trirutile cobalt tantalate (FM) was studied in r2SCAN, where its net spin moment equals 0.33 μB per atom.
MnZnOS in P3m1, #156 (under uniaxial strain of -1.5% in the [0001] direction) was studied in PBE+U, where its net spin moment equals 1.25 μB per atom.
Within PBE, the Fe-Co-Ni compound Fe<sub>2</sub>CoNi in Pmm2, #25 (shear strain of +3.6% between the [001] and [010] directions) is found to have a net spin moment of 1.74 μB per atom.
Within PBEsol, the Fe-Co-Ni compound Fe<sub>7</sub>Co<sub>4</sub>Ni<sub>3</sub> in P4/mmm, #123 is found to have a net spin moment of 1.99 μB per atom.
Within r2SCAN, the potassium chromium fluoride K<sub>3</sub>CrF<sub>7</sub> in P4/mbm, #127 is found to have a net spin moment of 0.18 μB per atom.
A 2D sheet of H<sub>2</sub>MnO<sub>2</sub> was studied in PW91, where its net spin moment equals 1.00 μB per atom.
FeK2O3Rb in C2/m was studied in r2SCAN, where its net spin moment equals 0.00 μB per atom.
Within PBEsol, HgMnSSe in R3m, #160 is found to have a net spin moment of 0.65 μB per atom.
Within PBEsol, the strontium manganese arsenide SrMn<sub>2</sub>As<sub>2</sub> in P-3m1, #164 (remark: not the ground state) is found to have a net spin moment of 0.92 μB per atom.
cobalt monoantimonide in P6<sub>3</sub>/mmc, #194 (with the lattice vectors of CoAs) was studied in LAK, where its net spin moment equals 0.00 μB per atom.
Within AM05, the Co-Cu compound Co<sub>3</sub>Cu<sub>2</sub> in C2/m, #12 (under biaxial strain of -0.8% in the (100) plane) is found to have a net spin moment of 0.94 μB per atom.
Within PBE+U, the cesium magnesium iron fluoride Cs<sub>3</sub>MgFe<sub>2</sub>F<sub>9</sub> in P6<sub>3</sub>/mmc, #194 is found to have a net spin moment of 0.00 μB per atom.
S2Se2VW in P-6m2 was studied in rev-vdW-DF2, where its net spin moment equals 0.14 μB per atom.
In experiments on unstrained CoFe (Pm-3m), the saturation moment per atom is 2.4 μB (nearly complete atomic order). Within rSCAN, the Co-Fe compound CoFe in Pm-3m, #221 (under uniaxial strain of +1% in the [111] direction) is found to have a net spin moment of 2.41 μB per atom.
Mn2FePd in P4/mmm (on the lattice of Mn2FeNi) was studied in TPSS, where its net spin moment equals 1.85 μB per atom.
the chromium molybdenum carbide CrMoC<sub>2</sub> in R-3m, #166 (under biaxial strain of -2% in the (0001) plane) was studied in LDA, where its net spin moment equals 0.43 μB per atom.
the nickel chromium selenide NiCr<sub>2</sub>Se<sub>4</sub> in Fd-3m, #227 (under uniaxial strain of -0.75% in the [001] direction) was studied in PBE (remark: doubtful), where its net spin moment equals 0.63 μB per atom.
Within PBE, VPtSi in F-43m (on the lattice of VNiSi) is found to have a net spin moment of 0.29 μB per atom.
Ni<sub>2</sub>P<sub>3</sub>O<sub>10</sub> in P2<sub>1</sub>/m, #11 was studied in r2SCAN, where its net spin moment equals 0.00 μB per atom.
Within PBE+U, the potassium lithium iron oxide KLiFeO<sub>2</sub> in Cccm, #66 is found to have a net spin moment of 0.00 μB per atom.
the titanium vanadium oxide TiVO<sub>4</sub> in I-4m2, #119 was studied in LDA, where its net spin moment equals 0.14 μB per atom.
Within r2SCAN, the rubidium nickel niobium oxide RbNiNb<sub>2</sub>O<sub>7</sub> in Pmc2<sub>1</sub>, #26 is found to have a net spin moment of 0.27 μB per atom.
Within PBEsol, B8 iron(II) oxide (uniaxially strained by +4.5% along [11-20], zero transverse strain) is found to have a net spin moment of 0.00 μB per atom.
SrLaFeTiO6 in F-43m was studied in PBEsol, where its net spin moment equals 0.10 μB per atom.